Si9C (space group Imm2) was studied in Tersoff (force field), where its minimum optical phonon frequency ω_min at the Γ point (imaginary modes negative) equals 131.8 cm^-1. NbMoSe4 (space group Pmma) was studied in PBE+D3(BJ), where its minimum optical phonon frequency ω_min at the Γ point (imaginary modes negative) equals 24.73 cm^-1. Within DFT (PBEsol), TiWO5 (space group Pmn21) is found to have a minimum optical phonon frequency ω_min at the Γ point (imaginary modes negative) of 23.47 cm^-1. Within SevenNet-l3i5 (machine-learned potential), ordered PtGe0.5Si0.5 (space group Pmma) is found to have a minimum optical phonon frequency ω_min at the Γ point (imaginary modes negative) of -45.76 cm^-1. Within PET-OMat-S (machine-learned potential), RhCo (space group P-6m2) is found to have a minimum optical phonon frequency ω_min at the Γ point (imaginary modes negative) of 163.2 cm^-1. Within DFT (PBEsol), RuCuAl4 (space group I422) is found to have a minimum optical phonon frequency ω_min at the Γ point (imaginary modes negative) of 148.1 cm^-1. Li2Au3Sn (space group C2/m) was studied in SevenNet-0 (machine-learned potential), where its minimum optical phonon frequency ω_min at the Γ point (imaginary modes negative) equals 41.38 cm^-1. magnesium metasilicate (space group R3c) was studied in rigid-ion Morse (force field), where its minimum optical phonon frequency ω_min at the Γ point (imaginary modes negative) equals 200.5 cm^-1. TaNbC2 (space group C2/m) was studied in SevenNet-0 (machine-learned potential), where its minimum optical phonon frequency ω_min at the Γ point (imaginary modes negative) equals 69.64 cm^-1. ZrTa2Ga9 (space group C2/m) was studied in SevenNet-0 (machine-learned potential), where its minimum optical phonon frequency ω_min at the Γ point (imaginary modes negative) equals 37.29 cm^-1. ScIn3C3 (space group P-6m2) was studied in PET-OMat-S (machine-learned potential), where its minimum optical phonon frequency ω_min at the Γ point (imaginary modes negative) equals 45.41 cm^-1. ordered Hf0.5Ti0.5GeSi (space group F222) was studied in PET-OMat-S (machine-learned potential), where its minimum optical phonon frequency ω_min at the Γ point (imaginary modes negative) equals 104.0 cm^-1.